Calculated properties

Compound  Space group  Functional  Remark  Result
K₄BaO(CN₂)₂  C2/m  DFT (r2SCAN)  -  self-trapping energy of the hole polaron 0.57 eV; STH level depth 1.70 eV
α-zinc pyrovanadate  -  DFT (r2SCAN)  -  self-trapping energy of the hole polaron 0.10 eV; STH level depth 0.52 eV
Mg₁₁Ga₁₈S₃₆  P1  DFT (r2SCAN)  -  self-trapping energy of the hole polaron 1.03 eV; STH level depth 2.09 eV
K₂TcO₃F₃  P3m1  r²SCAN+rVV10  -  self-trapping energy of the hole polaron 0.92 eV; STH level depth 2.70 eV
Be₃BPON₄  P2₁  r²SCAN+rVV10  -  self-trapping energy of the hole polaron 0.20 eV; STH level depth 1.08 eV
LiClO4  Pnma  DFT (r2SCAN)  -  self-trapping energy of the hole polaron 1.34 eV; STH level depth 3.12 eV
Na₁₆Si₇O₂₀(O₂)₂  P1  DFT (r2SCAN)  -  self-trapping energy of the hole polaron 1.57 eV; STH level depth 3.20 eV
Na₆Ta₄O₁₃  P2₁  DFT (r2SCAN)  -  self-trapping energy of the hole polaron 0.93 eV; STH level depth 2.47 eV
Sr₄Ca₂Hf₃O₁₀S₂  P2₁/c  DFT (r2SCAN)  -  self-trapping energy of the hole polaron 0.15 eV; STH level depth 1.10 eV
KAgY₂F₈  P2₁/m  DFT (r2SCAN)  -  self-trapping energy of the hole polaron 1.86 eV; STH level depth 3.84 eV
thallium pyrovanadate  P3̄m1  DFT (r2SCAN)  -  self-trapping energy of the hole polaron 0.10 eV; STH level depth 0.80 eV
Na₂Ca(O₂)₂  I4̄2d  DFT (r2SCAN)  -  self-trapping energy of the hole polaron 1.19 eV; STH level depth 2.61 eV
BaCa2(O2)3  P-1  DFT (r2SCAN)  -  self-trapping energy of the hole polaron 1.18 eV; STH level depth 2.80 eV
potassium digermanate  P2₁/c  DFT (r2SCAN)  -  self-trapping energy of the hole polaron 1.00 eV; STH level depth 2.23 eV
CuAlF₄  P2₁/c  DFT (r2SCAN)  -  self-trapping energy of the hole polaron 1.14 eV; STH level depth 2.52 eV
calcium arsenate  C2/c  DFT (r2SCAN)  -  self-trapping energy of the hole polaron 1.06 eV; STH level depth 2.77 eV; depth of the self-trapped hole level on O 2.77 eV
strontium oxide  P6₃/mmc  DFT (r2SCAN)  -  self-trapping energy of the hole polaron 0.27 eV; STH level depth 1.10 eV
Cu₂Mg₂(SO₄)₃  Pbcn  DFT (r2SCAN)  -  self-trapping energy of the hole polaron 0.99 eV; STH level depth 2.06 eV
Li₅AuO₄  C2/m  DFT (r2SCAN)  -  self-trapping energy of the hole polaron 0.38 eV; STH level depth 0.98 eV
thallium(I) iodate  R3m  DFT (r2SCAN)  -  self-trapping energy of the hole polaron 0.62 eV; STH level depth 1.89 eV
GeAs₂O₅  P2₁  r²SCAN+rVV10  -  self-trapping energy of the hole polaron 0.31 eV; STH level depth 1.25 eV
RbAcS₂  R3̄m  r²SCAN+rVV10  -  self-trapping energy of the hole polaron 0.25 eV; STH level depth 0.86 eV
calcium pyrotantalate  P2₁  DFT (r2SCAN)  -  self-trapping energy of the hole polaron 1.02 eV; STH level depth 2.55 eV
hexagonal yttrium oxysulfide  P3̄m1  DFT (r2SCAN)  no self-trapped carrier was found  self-trapping energy of the hole polaron 0.00 eV
B10O9N4  P-6  r²SCAN+rVV10  no self-trapped carrier was found  self-trapping energy of the hole polaron 0.00 eV
BaHI  P4/nmm  r²SCAN+rVV10  -  self-trapping energy of the hole polaron 0.30 eV; STH level depth 2.81 eV
Al₂GeSiAs₂O₁₂  Cmm2  DFT (r2SCAN)  -  self-trapping energy of the hole polaron 0.11 eV; STH level depth 0.75 eV
BaSi4O9  C2/m  DFT (r2SCAN)  -  self-trapping energy of the hole polaron 1.20 eV; STH level depth 2.71 eV; depth of the self-trapped hole level on O 2.71 eV
NaCaSbO₄  P4₁22  DFT (r2SCAN)  -  self-trapping energy of the hole polaron 0.94 eV; STH level depth 2.26 eV
MgZn₂Mo₂O₉  P2₁/m  DFT (r2SCAN)  -  self-trapping energy of the hole polaron 0.51 eV; STH level depth 1.26 eV
Li2MgGeS4  I-4  DFT (r2SCAN)  -  self-trapping energy of the hole polaron 0.36 eV; STH level depth 1.28 eV
Al₃H₆B₂C₃P₅O₂₀  P2₁  DFT (r2SCAN)  -  self-trapping energy of the hole polaron 0.40 eV; STH level depth 1.81 eV